{"formula": "rhombohedral MoTi3C3N", "sg": "R3m", "xc": "PBEsol", "lowest zone-center optical phonon frequency (negative if imaginary) [1/cm]": 140.6}
{"formula": "monoclinic Al2In2N3As", "sg": "Pm", "xc": "HSE06", "atomic volume [Å3/atom]": 15.2}
{"formula": "tetragonal cadmium aluminum sulfide", "sg": "I4/m", "xc": "PBEsol", "enthalpy of formation [eV per atom]": -0.90}
{"formula": "ilmenite-type zinc metasilicate", "sg": "R-3", "case": "uniaxial strain ∥ [1-100]: -0.75%", "xc": "HSE06", "calculated minimum direct band gap [eV]": 6.158, "elastic strain energy [meV/atom]": 0.564, "σ (uniaxial, tension positive) [GPa]": -2.664}
{"formula": "trigonal Pt3NbS8", "sg": "P-3m1", "xc": "LDA", "remark": "doubtful: it relaxed to a cell whose proportions differ from the given one's by over 8%", "electronic density of states near the Fermi level (within about 0.4 eV) [states/eV per atom]": 0.358, "isotropic shear modulus μ (Hill approximation) [GPa]": 30.58, "VRH-averaged elastic modulus E [GPa]": 78.17, "elastic stiffness coefficient c11 [GPa]": 164.6, "elastic stiffness coefficient c12 [GPa]": 75.74, "elastic stiffness coefficient c13 [GPa]": 38.11}
{"formula": "triclinic silver bismuth tungstate", "sg": "P-1", "xc": "PBEsol", "remark": "without LO-TO splitting", "top zone-centre optical mode [1/cm]": 865}
{"formula": "RbLiTeF6", "sg": "P312", "xc": "r²SCAN", "remark": "without LO-TO splitting", "top zone-centre optical mode [1/cm]": 514}
{"formula": "tetragonal InAgMg2Se4", "sg": "I-42m", "xc": "MS-B86bl", "mh* (harmonic average over directions) [m_0]": 0.422}
{"formula": "hexagonal Ga2Cu4ZrSc", "sg": "P-6m2", "xc": "HSEsol", "calculated bandgap [eV]": 0.00}
{"formula": "orthorhombic sodium nitrite", "sg": "Imm2", "xc": "HSE06", "enthalpy of formation [eV per atom]": -0.85, "observed": "formation enthalpy = -359 kJ/mol (rhombic, 298 K)"}
{"formula": "tetragonal Pd2VCd", "sg": "P4/mmm", "xc": "HSE06", "atomic volume [Å3/atom]": 15.3}
{"formula": "rhombohedral Al3CoTi2", "sg": "R-3m", "case": "under 4 GPa", "xc": "HSE06", "calculated bandgap [eV]": 0.00}
{"formula": "orthorhombic Pb2Ge3C", "sg": "Imm2", "case": "at the lattice parameters of Sn2Ge3C", "xc": "r²SCAN", "remark": "without LO-TO splitting", "top zone-centre optical mode [1/cm]": 650}
{"formula": "tetragonal ordered K0.25Rb0.75SrBi", "sg": "I4mm", "xc": "HSE06", "calculated bandgap [eV]": 1.16}
{"formula": "2H-tungsten(IV) selenide", "xc": "LDA", "calculated bandgap [eV]": 0.93, "observed": "band gap = 1.2 eV (2H, bulk, indirect)"}
{"formula": "CsInBr2", "sg": "R-3m", "case": "+2.25% biaxial strain in the (0001) plane", "xc": "BLYP", "calculated minimum direct band gap [eV]": 3.027}